DFT results

[rev-vdW-DF2 on r²SCAN+rVV10 geometries] lone Re adatom on a suspended 1H-MoS2 sheet, one layer thick, with a 21.8° tilt boundary of pentagons and heptagons with S-S bonds (remark: the same calculation in r2SCAN+rVV10 missed its lab check): ΔE_min (ref. adatom on pristine sheet) = -6.24 eV
[r²SCAN+rVV10] free-standing (100) slab of polar orthorhombic (Pca21) HfO2 with 6 cation layers, polar axis c, 1×2 cell, bare, doped with 2 N for O and 1 O vacancy per 51 Å² cell, dopants in the outermost cation layer (remark: this method missed its lab check; the doped film is only metastable; the doped film is only metastable with the dopants in the middle): dopant segregation energy ΔE_seg from the middle of the film (negative when favoured) = -0.497 eV per N
[r²SCAN+rVV10//rev-vdW-DF2] the reaction COOH* → CO2* + H* on Al/Ir-terminated IrAl(110) (remark: the same calculation in rev-vdW-DF2 missed its lab check): transition-state energy relative to the adsorbed reactant = 1.01 eV
[DD-PBE0 on HSE06 geometries] c-indium oxide, nitrogen substituting for oxygen adjacent to fluorine at an interstitial site, charge -1, spin 1/2, about C1 symmetry, nucleus: O with 4 In at 2.13 to 2.23 Å, 2.87 Å from the atom with the most spin (remark: a lower, rearranged state exists): isotropic ¹⁷O hyperfine constant A_iso = -9.56 MHz, axial component of the ¹⁷O hyperfine tensor, (A∥ − A_iso)/2 = -7.43 MHz, ¹⁷O NQCC = 2.48 MHz, net spin within the atom's Voronoi cell = 0.039 electrons